crystal; method; result
single C adatom on bare CoSi2(111), ending in a Si-Co-Si trilayer; r2SCAN+rVV10; "nearest Co neighbor distance at the minimum-energy binding site 1.83 Å; height above the topmost atom of the clean surface at the most stable adsorption site -0.13 Å; Bader charge at the preferred adsorption site -2.16 e; magnitude of the Hirshfeld atomic spin population N↑ − N↓ of the adatom at the minimum-energy site 0.01 μB"
single Pt atom adsorbed on the Co(0001) surface at a biaxial tensile strain of 1.5%; RPBE; "shortest distance to an Co atom at the transition state of the lowest-barrier hop 2.40 Å; z_TS − z_top(clean) for the lowest-barrier hop 1.91 Å; q_Bader at the saddle point of the easiest hop -0.53 e; size of the adatom's Hirshfeld spin moment at the activated state of the easiest hop 0.60 μB"